First-principles data

[r2SCAN+rVV10] PdCu7 (#225): E_form = -0.04 eV per atom
[DFT (LDA)] NiCu4 (#12): N(E) within ~0.4 eV of E_F = 0.550 states/eV per atom
[r2SCAN+D3(BJ)] SiAsH (R3m), on the lattice of SiPH: mean nearest-neighbour distance = 1.756 Å, average distance from the As site to its 3 nearest neighbors = 2.307 Å
[DFT-HSE06] Rb2Cu2HfS4 (#21), +3% uniaxial strain along [001], other dimensions held: minimum optical phonon frequency ω_min at the Γ point (imaginary modes negative) = 38.34 cm^-1
[B3PW91] BeS (#136), +1.5% biaxial strain in the (001) plane: theoretical energy gap = 4.79 eV [measured: unstrained BeS (F-43m): band gap 5.5 eV]
[rVV10] Sc2N (#166): N(E) within ~0.2 eV of E_F = 0.849 states/eV per atom, Hill shear modulus = 48.14 GPa, polycrystalline Young's modulus (Hill) = 124.7 GPa, elastic stiffness coefficient c11 = 231.6 GPa, elastic stiffness coefficient c12 = 64.31 GPa, elastic stiffness coefficient c13 = 33.08 GPa
[DFT-PBEsol] HfO2 (Pca21): minimum optical phonon frequency ω_min at the Γ point (imaginary modes negative) = 120.0 cm^-1, mean κ_lat (T = 300 K) = 11.69 W m⁻¹ K⁻¹, mean phonon thermal conductivity κ_ph at 300 K, excluding phonon-isotope scattering = 11.73 W m⁻¹ K⁻¹ [measured: HfO2 (monoclinic, P21/c): thermal conductivity 1.14 W/(m K)]
[DFT (LDA)] ZnSe (P3m1): theoretical direct gap E_g,dir = 1.045 eV [measured: ZnSe (F-43m): band gap 2.6 eV (300 K)]
[DFT-r2SCAN] Ge3Si (#51), -1.5% biaxial strain in the (010) plane: atomic volume = 21.5 Å³ per atom
[DFT-r2SCAN] KB2NbO6 (#148): minimum optical phonon frequency ω_min at the Γ point (imaginary modes negative) = 118.1 cm^-1, average electronic part of the relative permittivity = 3.420, orientationally averaged refractive index in the long-wavelength limit = 1.849, optical anisotropy Δn (n_e − n_o) = -0.323
[optB86b-vdW] Rh2Al2Sn (#164): N(E) within ~0.2 eV of E_F = 0.433 states/eV per atom
[PBEsol+DMFT] WNbGe2 (P-6m2): largest paramagnetic-state d-shell local moment at long times = 0.106 Bohr magnetons, max. instantaneous d moment = 1.744 Bohr magnetons, ratio of the quasiparticle effective mass to the band mass = 1.052
[DFT-HSE06] CeCoGe3 (#107), +1% uniaxial strain along [100]: N(E) within ~0.2 eV of E_F = 0.407 states/eV per atom, E_strain = 0.367 meV/atom, uniaxial stress (tension positive) = 1.202 GPa
[DFT-HSE06] Li5YO4 (#12): theoretical energy gap = 3.31 eV
[SevenNet-0+D3(BJ) (machine-learned potential)] Ca2MgTeO6 (#12): atomic volume = 11.8 Å³ per atom
[DFT-r2SCAN] NbTaW (#74): E_form = 0.05 eV per atom